First-principles data

* φ-AgIn2 in I4/mcm, (101) surface, 6.7 Å film: PET-MAD-S 1.6 (machine-learned potential) surface energy 0.58 J/m2